barium titanate [C2/c], (010) facet, 10.8 Å film by HISS+SOC → calculated band gap 5.79 eV; vs measured: bulk BaTiO3 (P4mm): band gap 3.25 eV
tin carbide [C2/m] by PET-OMAD-S (machine-learned potential) → volume 16.6 Å³ per atom